First-principles data

compound & space group & system & theory & remark & result \\
\hline
wurtzite-type AlN with indium substituted on 16.7% of the cation sites & - & (0001) film, -2% biaxial strain, Al$_{40}$In$_{8}$N$_{48}$ SQS cell, homogeneous polarization switching via the h-BN-like structure & r2SCAN+rVV10 & this method missed its lab check; real films switch at far lower fields & intrinsic coercive field from the path's steepest slope (forward) 52.6 MV/cm; intrinsic coercive field from the path's steepest slope (backward) 52.5 MV/cm \\
gaseous Ta(NEt2)3⁻ & - & anion of: tris(diethylamido)tantalum & ωB97M-V//ωB97X-D3(BJ) & more diffuse functions might bind the anion more; the ion is at best metastable & ground-state spin multiplicity 2 \\
amorphous InGaZnO4 (cooled at 270 K/ps) & - & In atom (bonded to 4 O; 3.60 Å from the defect) at an O vacancy holding two H (charge 0; as two H on metals; the missing O was bonded to 2 Ga and 1 Zn; nearest metals Zn at 1.8 Å, Ga at 2.0 Å, Ga at 2.2 Å, In at 3.6 Å and Zn at 3.7 Å) & r2SCAN & not checked against measurements; a learned potential made the glass; includes a lasting rearrangement of the glass; with the core hole its sign may differ & initial-state In 1s binding-energy shift (relative to its element's mean in the defect-free film) 0.22 eV; initial-state In 1s binding-energy shift (relative to the same atom without the defect) -0.17 eV \\
TiSi2 & Fddd & free-standing 1.7 nm thick (001) film, with a the shortest axis and c the longest, 8 atomic layers, 300 K, current along [1-10] & RPBE on rescaled r2SCAN geometries & not checked against measurements & ballistic conductance per width (Fermi level shifted by -0.2 eV) 10.1 G₀/nm; ballistic conductance per width (Fermi level shifted by -0.1 eV) 10.1 G₀/nm; ballistic conductance per width (Fermi level shifted by +0.1 eV) 12.0 G₀/nm; ballistic conductance per width (Fermi level shifted by +0.2 eV) 13.2 G₀/nm \\
B in place of one Si atom 0.3 Å below the Ni/Si-terminated NiSi(111) surface & - & axes b < a < c & RPBE on rescaled rev-vdW-DF2 geometries & the same calculation in rev-vdW-DF2 missed its lab check on pure metals & substitution energy (B taken from gaseous BH3 minus 3/2 H2, Si returned to solid Si) 0.50 eV; segregation energy (from the like site 4.9 Å deep, negative if this site is favored) -0.02 eV \\
Mo(110)-(2×1)-O (θ = 1/2, 3-fold hollow sites) & - & Cl atom (in ClH2Si; bonded to Si) of reacted SiH2Cl2 (split into ClH2Si (on O) and Cl (on Mo)), θ = 0.89 nm⁻² & r2SCAN on r2SCAN+rVV10 geometries & other products may be lower & Bader charge of Cl (ground state) -0.76 e; Bader charge of Cl (with the core hole, counting its charge) -0.03 e; adsorbate's gain of Bader electrons with the core hole (which overstates the charge transfer) 0.30 \\
In–Sb pair (neutral atoms, isolated) & - & lowest-energy electronic solution found, head-on encounter, energy as E$_{CM}$ & scalar-relativistic ωB97M-V & not checked against measurements & distance of closest approach (at 1000 eV) 0.729 Å; distance of closest approach (at 3000 eV) 0.526 Å \\
the reaction Ta(NH2)(HI)I3* → Ta(NH2)I3* + HI* on N-terminated ε-TaN(10-11) & - & - & harmonic transition-state theory on rev-vdW-DF2 & this method missed its lab check on barriers; further bonds break past the saddle & log10 of the forward rate constant in s⁻¹ (200 °C) 10.4; log10 of the forward rate constant in s⁻¹ (300 °C) 10.8; log10 of the forward rate constant in s⁻¹ (400 °C) 11.1; log10 of the backward rate constant in s⁻¹ (300 °C, per site at unit coverages) 0.3 \\
am-Ga$_{2}$O$_{3}$ & - & O atom (neighbours Ga at 1.78 Å (which has 5 O), Ga at 1.78 Å (4 O)), defect-free quenched configuration #2, spectral broadening 1 eV, measured ZnO peak used as the energy calibration standard & r2SCAN with a full core hole & not checked against measurements; a learned potential made the glass & peak cross-section of the O K-edge absorption (1st of 3 peaks) 0.70 Mb; peak cross-section of the O K-edge absorption (2nd of 3 peaks) 1.16 Mb; peak cross-section of the O K-edge absorption (3rd of 3 peaks) 0.56 Mb \\
amorphous SiO$_{2}$ with 4.1 OH/nm² & - & reaction [C7H17NO2Si]H* + MoCl5 → [C7H17NO2Si]MoCl4* + HCl at a full inhibitor layer of (3-aminopropyl)triethoxysilane (bound by APTES + H* → SiC7H18NO2* + C2H6O; 1.4 per nm²), less one molecule per cell,, 1.45 nm² surface unit cell, gas-phase pressure of 10 Pa & transition-state theory on HSE06-D3(BJ)//r2SCAN+rVV10 & not checked against measurements; an unconfirmed saddle; one patch of a glass that a learned potential made; the separated products may be too high; the slab has a lower form; with estimated vibrations & log10 of the net rate per site in s⁻¹, ignoring competing reactions (250 °C) -1.9; log10 of the net rate per site in s⁻¹, ignoring competing reactions (400 °C) -1.0; log10 of the net rate per site in s⁻¹, ignoring competing reactions (550 °C) -1.0 \\
wurtzite GaN & P63mc & P on N's site, net spin 1 μB at charge +1 and 0 μB at charge 0 & HSE06 + one-dimensional multiphonon theory & from an extrapolated curve; near or past the s-wave limit, so it only shows fast capture; such values missed their lab check badly, and real capture can be far faster & direct multiphonon capture cross-section at 300 K (hole capture at charge 0) 4.6e-14 cm²; direct multiphonon capture cross-section at 150 K (hole capture at charge 0) 7.1e-14 cm²; direct multiphonon capture cross-section at 450 K (hole capture at charge 0) 3.5e-14 cm²; direct multiphonon capture coefficient at 300 K (hole capture at charge 0) 4.7e-07 cm³/s; activation energy of the capture cross-section near 300 K (hole capture at charge 0) -0.02 eV \\
ZB gallium(III) arsenide & - & O$_{As}$-B$_{Ga}$ associate, net charge +1 e & r2SCAN & - & Bader charge of As (mean over 2 atoms 4.2 Å from the defect's centre) -0.65 e; Bader charge of Ga (mean over 2 atoms 4.2 Å from the defect's centre) 0.67 e; Bader charge of As (one atom 4.4 Å from the defect's centre) -0.66 e; Bader charge of As (one atom 4.6 Å from the defect's centre) -0.65 e; Bader charge of As (mean over 2 atoms 5.0 Å from the defect's centre) -0.66 e \\
adsorbed HCN on the Si-terminated (011) surface of MnP-type RhSi (axis convention b < a < c) & - & - & rev-vdW-DF2 & this method missed its lab check & adsorption energy (negative if bound) -1.05 eV; formation energy (against CH4(g), NH3(g) and H2(g)) 2.16 eV \\
Ba-doped polar orthorhombic ZrO$_{2}$ (Pca2₁) with Ba on 3.12% of cation sites and charge-compensating vacancies on 1.56% of O sites & - & zero pressure, one Zr$_{31}$BaO$_{63}$ SQS & LDA & not checked against measurements & computed band gap (counting any defect levels) 3.69 eV \\
Sn-doped t-ZrO$_{2}$ (P42/nmc, 6.25% Sn on cation sites) & - & zero pressure, one Zr$_{30}$Sn$_{2}$O$_{64}$ SQS & PBEsol & the same calculation in r2SCAN+rVV10 missed its lab check & mean static permittivity (at fixed strain) 59.3; lowest principal static permittivity (at fixed strain) 26.4; middle principal static permittivity (at fixed strain) 69.3; highest principal static permittivity (at fixed strain) 82.2 \\
Ar–Os pair (neutral atoms, isolated) & - & screened-to-unscreened ratio of the internuclear potential, for the lowest state found & scalar-relativistic r2SCAN & not checked against measurements; lacks spin-orbit coupling, which matters here & screening function (2.8 Å apart) 1.26e-05; screening function (3 Å apart) 3.92e-06; screening function (3.25 Å apart) -1.36e-06 \\
Ru(0001) with a quarter monolayer of atomic oxygen adsorbed at hcp hollows in a (2×2) arrangement & - & N atom (bonded to 2 H and C, and to Ru of the surface; donating an H bond to O) of intact adsorbed BuNH2, θ = 0.99 nm⁻² & PBEsol ΔSCF on r2SCAN+rVV10 geometries & its lab check passed, but had no case like this & core-level N 1s binding energy (from the Fermi level, calibrated to one measured line) 399.62 eV \\
clean (110) surface of tungsten & - & band of the in-plane vibration of H bonded to three W (mixed with the up-and-down vibration of H bonded to three W; the higher in wavenumber of 2 such; 2 modes per cell) at the reacting site after the step H2 → H* + H* (H2 dissociates at a bond to H), 1.1 nm² surface cell & rev-vdW-DF2 & such values missed their lab check in r2SCAN+rVV10; the product may have lower forms & harmonic wavenumber (intensity-weighted mean) 809 cm-1 \\
aqueous cleavage of the Si-Si bond of Si(BH3⁻)(SiH3)(OH)-SiH3 (a cluster model of silicon with boron) by OH⁻ & - & microsolvated by 3 extra waters, 1 mol/L etchant, associative route & PBE0-D3(BJ)/SMD//B3LYP-D4 & this method missed its lab check; in ωB97M-V/SMD it lies below a neighboring minimum, so is no barrier from that side; continuum solvation is poor at so high a charge & Gibbs energy of the second transition state relative to the separated reactants (Si-Si breaks, 25 °C) 71.8 kJ/mol \\
Cl-exchanged Si(100)-(2×1):H (one H per dimer atom) with 5.1 H per nm² converted to Cl & - & removal of one surface atom as SiCl(g), 1.18 nm² supercell & HSE06//r2SCAN+rVV10 & not checked against measurements; an upper bound & removal energy (at the easiest site found, with any ligands taken from the surface) 6.00 eV \\
gas-phase reaction HN(CH3)2 + SiF(OSiH3)3 → HF + Si(OSiH3)3(N(CH3)2) & - & second reactant: a molecular model of a fluoride; surface modeled: silica & transition-state theory with Eckart tunneling on ωB97M-V//ωB97X-D3(BJ) & not checked against measurements & log10 of the rate constant in cm³ molecule⁻¹ s⁻¹ (100 °C, high-pressure limit) -24.3; log10 of the rate constant in cm³ molecule⁻¹ s⁻¹ (200 °C, high-pressure limit) -22.5; log10 of the rate constant in cm³ molecule⁻¹ s⁻¹ (300 °C, high-pressure limit) -21.3; log10 of the rate constant in cm³ molecule⁻¹ s⁻¹ (400 °C, high-pressure limit) -20.4 \\
gaseous hafnium tetrabromide (HfBr4) & - & Hf atom (bonded to 4 Br), isolated gas-phase molecule & r2SCAN+rVV10 & - & bond length Hf-Br 2.45 Å \\
HfO2/SiO2 on Si(001) (model 2) & - & O atom (bonded to 4 Hf at 2.13 to 2.44 Å; 0.8 Å into the amorphous HfO2 from the SiO2/HfO2 interface nearest the channel's upper face) in a stack & HSE06 ΔSCF & atoms' shifts narrowly missed their lab check; one small model of the interface; includes this model's interface dipole & core-level O 1s binding-energy shift (relative to the mean line inside the amorphous SiO2 on the channel's upper face) -0.97 eV \\
gas-phase reaction HfCl3(NSi2H6) → HfCl3 + NSi2H6 & - & NSi2H6: disilylamido & a collision-limit estimate on PBE0-D3(BJ) & not checked against measurements & log10 of an upper bound on the high-pressure rate constant in s⁻¹ (200 °C) -31.9; log10 of an upper bound on the high-pressure rate constant in s⁻¹ (300 °C) -22.9; log10 of an upper bound on the high-pressure rate constant in s⁻¹ (400 °C) -16.6 \\
[SnCl$_{2}$(OH)$_{3}$(H$_{2}$O)]− in water & - & octahedral, S = 0 & ωB97M-V/SMD//B3LYP-D4 with no outer waters & - & intrinsic atomic orbital charge on Sn 1.72 e; mean intrinsic atomic orbital charge per Cl ligand -0.56 e; mean intrinsic atomic orbital charge per hydroxide ligand -0.58 e; intrinsic atomic orbital charge on the water ligand 0.15 e; intrinsic atomic orbital charge on the most positive H 0.434 e \\
an isolated pair of neutral Ne and Bi atoms & - & lowest electronic state found, relative to the separate atoms & scalar-relativistic Hartree-Fock & not checked against measurements; lacks spin-orbit coupling, which matters here & interaction energy (0.9 Å apart) 176.5 eV; interaction energy (1 Å apart) 114.4 eV; interaction energy (1.1 Å apart) 73.38 eV; interaction energy (1.2 Å apart) 47.43 eV; interaction energy (1.3 Å apart) 31.11 eV; interaction energy (1.4 Å apart) 20.83 eV \\
cyclo[C(CH)CCCHCH]* → CHC(C)CHCHC* on Si-terminated NiSi$_{2}$(111) & - & - & harmonic transition-state theory on optB88-vdW//rev-vdW-DF2 & the same calculation in rev-vdW-DF2 missed its lab check on barriers; the saddle has no imaginary mode on a rigid slab & log10 of the forward rate constant in s⁻¹ (200 °C) -4.7; log10 of the forward rate constant in s⁻¹ (300 °C) -1.5; log10 of the forward rate constant in s⁻¹ (400 °C) 0.7 \\
the gas-phase dissociation AlH(vinyl) → Al(vinyl) + H & - & - & B2GP-PLYP-D3(BJ)//ωB97X-D3(BJ) & not checked against measurements & bond dissociation energy at 0 K 1.94 eV \\
β-Si$_{3}$N$_{4}$(0001) with NH$_{2}$ and NH coverages of 6.0 and 6.0 nm⁻² & - & band of the antisymmetric C-H stretch of CH3 bonded to Si (4 modes per cell) at the reacting site after the step N-H* + SiMe2(NMe2)2 → N-SiMe2(NMe2)* + HNMe2, 1.5 nm² surface cell & r2SCAN+rVV10 & the product may have lower forms & mean length of the stretching bonds 1.095 Å; Cartesian force constant between the bond's two atoms (along the bond) 29.8 eV/Å² \\
bare TiN(100) & - & bis(tert-butylimido)bis(dimethylamido)molybdenum adsorbed on a full inhibitor layer of trimethoxy(propyl)silane (bound by Si(nPr)(OMe)3 → SiC5H13O2* + CH3O*; 1.7 per nm²), 1.78 nm² cell & r2SCAN+rVV10 & its electronic state is in doubt & shortest distance from the molecule's H to an inhibitor's H 2.11 Å; height of the precursor's Mo above the undisturbed layer's top heavy atom 3.4 Å; net Bader charge of the adsorbed molecule 0.01 e \\
oxygen-deficient wurtzite ZnO (6.25% of O sites vacant, no charge compensation) & - & Zn$_{48}$O$_{45}$ periodic cell, no epitaxial constraint, relaxed lattice & r2SCAN+rVV10 & - & volume per cation site 22.68 Å³; c/a ratio 1.608; mean internal parameter u 0.3828 \\
an isolated pair of neutral Zr and Sn atoms & - & lowest electronic state found, relative to the separate atoms & scalar-relativistic CCSD(T) & not checked against measurements & interaction energy (1.6 Å apart) 21.69 eV; interaction energy (2 Å apart) 2.676 eV; interaction energy (2.2 Å apart) -0.340 eV; interaction energy (2.4 Å apart) -1.438 eV \\